- CaMgAuAl (Cmc21, orthorhombic): optB88-vdW density of states within about 0.2 eV of the Fermi level 0.431 states/eV per atom
- CsRb3As4H4 (P1, triclinic): PBEsol (remark: doubtful: it relaxed to a cell whose proportions differ from the given one's by over 8%) static dielectric constant 8.6
- SrIn3 (R-3m): PBEsol elastic constant C13 26.51 GPa, elastic constant C33 33.10 GPa, elastic constant C44 20.75 GPa, Drude plasma energy (mean over directions) 4.627 eV, Drude plasma energy (in the basal plane) 4.723 eV, Drude plasma energy (along c) 4.428 eV
- Ti3C2N (I4/mmm, tetragonal), on the lattice of Zr3C2N: PBEsol density of states within about 0.2 eV of the Fermi level 0.360 states/eV per atom, Drude plasma energy (mean over directions) 4.332 eV, Drude plasma energy (in the basal plane) 4.296 eV, Drude plasma energy (along c) 4.402 eV, resistivity times mean free path, ρλ (mean over directions) 13.69 10⁻¹⁶ Ω m², resistivity times mean free path, ρλ (in the basal plane) 13.74 10⁻¹⁶ Ω m²
- ScVO4 (C2/m, monoclinic): PBEsol electron effective mass 1.56 electron masses
- CsSnFBr2 (P21/m, monoclinic), at 3 GPa: MACE-MPA-0 (machine-learned potential) lowest optical phonon at the zone centre (negative if imaginary) 31.94 cm⁻¹
- TiCu2Sb (P4/mmm): MS-B86bl density of states within about 0.2 eV of the Fermi level 0.433 states/eV per atom, mean Fermi velocity 4.735 10⁵ m/s
- Rh2LiSi2 (P4/mbm, tetragonal), on the lattice of Rh2PdSi2: HISS density of states within about 0.2 eV of the Fermi level 0.160 states/eV per atom
- BaAu2P4 (I4/mmm, tetragonal): PBEsol bulk modulus 86 GPa
- AgMg3Zn2 (Amm2, orthorhombic): HSE06 density of states within about 0.4 eV of the Fermi level 0.229 states/eV per atom, highest zone-centre vibration of the computed cell 283.4 cm⁻¹, energy of mixing from AgZn5 and AgMg5 in the P-62m structure -32.92 meV/atom
- SiGe (P3m1, trigonal): revTPSS formation energy 0.02 eV per atom
- ZrTiSe2Te2 (P3m1, trigonal): r2SCAN+D3(BJ) volume 26.5 Å³ per atom